Computed values

diamond (C), substitutional Au, charge state +1, S = 1, approximately C_3v symmetry; DD-PBE0 on HSE06 geometries; total spin population on the Au atoms 0.38 electrons; total spin population on the C atoms 1.62 electrons
diamond-cubic Ge (space group Fd-3m), Au on Ge's site, at the measured lattice, charge 0, spin 1/2, about Cs symmetry; DD-PBE0 on HSE06 geometries (remark: sensitive to the k-mesh); total spin population on the Au atoms 0.13 electrons; total spin population on the Ge atoms 0.87 electrons